{"compound": "Au", "method": "GGA-PBEsol", "D(E) averaged from about 0.4 eV below to about 0.4 eV above E_F [states/eV per atom]": 0.279}
{"compound": "Cd1 Pb1 Ti2", "space_group": "Pmmm, #47", "system": "In at the Cd position (In(Cd)), 1/8 substitution", "method": "LDA (VWN)", "D(E) averaged from about 0.4 eV below to about 0.4 eV above E_F [states/eV per atom]": 0.940}
{"compound": "B2 Nb1 Sc1", "space_group": "Pmn21, #31", "system": "neutral B monovacancy (V(B)) (site 2 of 2), 32-atom simulation cell", "method": "GGA-PBE", "D(E) averaged from about 0.4 eV below to about 0.4 eV above E_F [states/eV per atom]": 0.587}
{"compound": "ScAgSn", "space_group": "P31m", "method": "DFT-LDA", "D(E) averaged from about 0.4 eV below to about 0.4 eV above E_F [states/eV per atom]": 0.321}
{"compound": "LuTiSi", "space_group": "P4/nmm", "system": "neutral Ti vacancy, 24-atom cell", "method": "GGA-PBE", "D(E) averaged from about 0.4 eV below to about 0.4 eV above E_F [states/eV per atom]": 1.066}
{"compound": "ordered InP0.25As0.5Sb0.25", "space_group": "Cmmm, #65", "system": "neutral Sb monovacancy (V(Sb)), 32-atom simulation cell", "method": "GGA-PBEsol", "D(E) averaged from about 0.4 eV below to about 0.4 eV above E_F [states/eV per atom]": 0.394}
{"compound": "Co2 Fe1 Li3 O6", "space_group": "C2/m, #12", "system": "neutral O monovacancy (V(O)) (next to 1 Co, 2 Fe and 3 Li), 36-atom simulation cell", "method": "PW91", "D(E) averaged from about 0.4 eV below to about 0.4 eV above E_F [states/eV per atom]": 0.245, "spin polarization near the Fermi level [%]": -11.69, "cell spin magnetic moment [Bohr magnetons]": 12.91, "largest single-site spin moment (m_max) [Bohr magnetons]": 3.933}
{"compound": "ordered TiTa0.5Nb0.5C2", "space_group": "R3m, #160", "system": "neutral Nb-on-Ti antisite (Nb(Ti)) (site 2 of 2), 32-atom simulation cell", "method": "r²SCAN", "D(E) averaged from about 0.4 eV below to about 0.4 eV above E_F [states/eV per atom]": 0.291}
{"compound": "WS3", "space_group": "Imma", "method": "GFN1-xTB (tight binding)", "D(E) averaged from about 0.4 eV below to about 0.4 eV above E_F [states/eV per atom]": 0.488}
{"compound": "ordered K0.75Na0.25In0.5Al0.5", "space_group": "P-4m2, #115", "method": "GGA-PBE", "D(E) averaged from about 0.4 eV below to about 0.4 eV above E_F [states/eV per atom]": 0.194}
{"compound": "ordered Ba0.5Sr0.5Si2", "space_group": "P2/m, #10", "system": "As at the Si position (As(Si)) (site 1 of 2), 1/16 substitution", "method": "GGA-PBEsol", "D(E) averaged from about 0.4 eV below to about 0.4 eV above E_F [states/eV per atom]": 0.315}
{"compound": "TaMoS4", "space_group": "P-6m2", "method": "DFT-LDA", "D(E) averaged from about 0.4 eV below to about 0.4 eV above E_F [states/eV per atom]": 0.328}